Mg3ZnHgSTe4 (Cm) was studied in PBEsol (remark: doubtful: the cell and its end members may not have kept one structure), where its energy of mixing from Mg3Zn2STe4 and Mg3Hg2STe4 in the R3m structure equals -2.442 meV/atom.